DFT results

According to GGA-PBEsol, a neutral P-on-In antisite in InAl4PAs4 (space group Imm2) (50-atom cell, from the pure elements) has a defect formation energy of 1.93 eV.
According to LDA, a titanium dopant on an yttrium site (site 2 of 3) in InSc₂Y₃N₆ (space group Cm, #8) (1 in 6) has a theoretical largest gap near EF of 0.488 eV and a theoretical electronic gap between occupied and empty levels of 0.000 eV.
At the MACE-MPA-0 (machine-learned potential) level, an indium dopant on a gallium site in GaFe₆Si (space group P4/mmm, #123) (1 in 4) shows a substitution energy E_sub of 1.41 eV.
According to GGA-PBEsol, a nickel dopant on a manganese site in GaFeMnV (space group F-43m, #216) (1 in 8) has a density of states within about 0.4 eV of the Fermi energy of 0.755 states/eV per atom, a spin polarization near the Fermi level of -37.16 %, a net spin magnetization integrated over the cell of 4.433 Bohr magnetons and a maximum site-projected spin moment of 0.939 Bohr magnetons.
According to r2SCAN+rVV10, a neutral oxygen interstitial in SnGeSi₆ (space group P3m1, #156) (32-atom cell) has a theoretical electronic gap between occupied and empty levels of 0.000 eV.
At the MACE-MPA-0 (machine-learned potential) level, Fe substituting for Ni (next to 3 B and 10 Ni) in Ni3B (space group P1) (1 in 24) shows a substitution energy E_sub of 0.11 eV.
At the GGA-PBEsol level, the (010) surface of Ag2Al (space group P21/m) (8.9 Å film) shows a theoretical band-gap energy of 0.00 eV.
At the HSE level, WHf₂Si₂(100) (space group P4/mbm, #127) (6.6 Å film) shows a theoretical band-gap energy of 0.00 eV.
According to optB88-vdW, Al₂Pt₅Y(100) (space group I4/mmm, #139) (8.1 Å film) (remark: doubtful: it includes the strain energy of another functional's geometry) has a specific surface energy of 1.85 J/m².
At the r2SCAN+SOC level, a neutral tellurium-site vacancy (site 3 of 4) in Hg₃Cd₄Se₃Te₄ (space group Cm, #8) (42-atom cell, from the pure elements) (remark: doubtful: it includes the strain energy of another functional's geometry) shows a defect formation energy of 1.54 eV.
According to GGA-PBEsol, P substituting for As (9-fold site) in CaRh6As4 (space group P-6m2) (1 in 12) has a density of states within about 0.4 eV of the Fermi energy of 0.461 states/eV per atom.
According to HSE, Fe₂Sr₂BaO₆(101) (space group I4/mmm, #139) (3.8 Å film) (remark: not the ground state; doubtful: this k-mesh is coarse for a metal) has a valence band maximum below the vacuum level of 5.38 eV.
At the GGA-PBEsol level, IrRu₂Sc₃ (space group P-3m1, #164) shows a lowest optical phonon frequency at Γ (imaginary shown as negative) of 77.21 cm⁻¹.
At the HSE level, a copper dopant on a gold site in AlAu₂Zr₃ (space group Fd-3m, #227) (1 in 8) shows a theoretical electronic gap between occupied and empty levels of 0.000 eV.
According to GGA-PBEsol, a film, in (10-10) orientation, of Zn₂Cu₇ (about 12 Å thick, with Ag for the outermost Cu) has a vacuum work function of 4.78 eV.
At the vdW-DF-cx level, Ga₃InP₃As (space group Pm, #6) shows a theoretical largest gap near EF of 0.923 eV and a theoretical electronic gap between occupied and empty levels of 0.923 eV.
At the HSE12s level, MoCo2Ni (space group I-4m2) shows a density of states within about 0.2 eV of the Fermi energy of 0.374 states/eV per atom, a spin polarization near the Fermi level of -1.85 % and a maximum site-projected spin moment of 2.413 Bohr magnetons.
According to GGA-PBEsol, a neutral germanium-site vacancy (next to 5 Ge, 4 Hf and 1 Ta) in TaHf₂Ge₆ (space group C222, #21) (36-atom cell) has a density of states within about 0.4 eV of the Fermi energy of 0.383 states/eV per atom.
At the GGA-PBEsol level, LiKBr₂ (space group Cmcm, #63) shows an electron effective mass m* of 0.37 m_e.
According to r²SCAN, wurtzite-derived Mg₂SbN₃(110) (space group Cmc2₁, #36) (5.1 Å film) has a valence band maximum below the vacuum level of 5.36 eV.
According to r2SCAN+rVV10, a neutral oxygen interstitial in GaB₂P₃ (space group Cm, #8) (24-atom cell, from the pure elements) has a defect formation energy of -1.72 eV.
Measurements on Al2S3 (P61) find a formation enthalpy of -172.9 kcal/mol (298 K, combustion microbomb calorimetry). At the r²SCAN level, Al₂S₃ (aluminium sulfide) (space group C2/m, #12) shows a formation energy of -1.24 eV/atom.
At the optPBE-vdW level, a neutral N interstitial in Pt5TlP (space group P4/mmm) (28-atom cell) shows a density of states within about 0.4 eV of the Fermi energy of 0.331 states/eV per atom.
At the r²SCAN level, an aluminum dopant on a tin site (next to 3 Si and 1 Sn) in Sn₃Si₅ (space group P3m1, #156) (8.33% Al) shows a density of states within about 0.4 eV of the Fermi energy of 0.133 states/eV per atom.